Calculated properties

When the reaction Cl* + H* → HCl(g) (recombinative desorption) at two neighbouring rebonded atoms at a step's foot (Si-Cl and Si-H) on Cl-covered Si(001)-(2×1) with rebonded SB step edges, apart from the reacting sites (4.73 nm² cell) is calculated with transition-state theory on HSE06-D3(BJ)//r2SCAN+rVV10 with a CCSD(T) cluster correction (remark: r2SCAN+rVV10 missed its lab check on barriers; the products lie above the transition state; the saddle may be that of another motion), the log10(k/s⁻¹) at 400 °C is -8.2, the log10(k/s⁻¹) at 600 °C is -3.1, the log10(k/s⁻¹) at 800 °C is 0.2 and the log10(k/s⁻¹) at 1000 °C is 2.4.

We ran transition-state theory on rev-vdW-DF2//r2SCAN+rVV10 on the reaction O-Hf(NEtMe)3* + H2O2 → O-Hf(NEtMe)2(OOH)* + HNEtMe (co-reactant's ligand exchange; following O-H* + Hf(NEtMe)4 → O-Hf(NEtMe)3* + HNEtMe; the grafted Hf is bonded to one O and one OH of the surface) on α-cristobalite SiO₂(101) surface with a single-silanol density of 4.9 nm⁻² (1.63 nm² cell) (remark: r2SCAN+rVV10 missed its lab check on barriers; a barrierless path may exist) and found that its log10 of the rate constant in s⁻¹ from the adsorbed state at 100 °C is 11.2, its log10 of the rate constant in s⁻¹ from the adsorbed state at 200 °C is 11.4, its log10 of the rate constant in s⁻¹ from the adsorbed state at 300 °C is 11.5 and its log10 of the rate constant in s⁻¹ from the adsorbed state at 400 °C is 11.6.

We ran transition-state theory on rev-vdW-DF2//r2SCAN+rVV10 on the reaction Cl* + H* → HCl(g) (recombinative desorption) at the two atoms of one dimer (Ge-Cl and Si-H) on otherwise clean Ge(001)-2×1 (2.56 nm² cell) (remark: r2SCAN+rVV10 missed its lab check on barriers; the products lie above the transition state; the saddle may be that of another motion) and found that its log10(k/s⁻¹) at 300 °C is -1.8, its log10(k/s⁻¹) at 400 °C is 0.7 and its log10(k/s⁻¹) at 500 °C is 2.5.